First-principles data

Crystal; Symmetry; System; Theory; Remark; E_f [eV]
Ti5NbC2N4; P3m1; neutral Ti monovacancy (site 4 of 5), pure-element reservoirs, 48-atom supercell; r²SCAN; doubtful: the cells may differ in a second way, such as a distortion that only some of them made, so their differences needn't come from the stated change; 3.65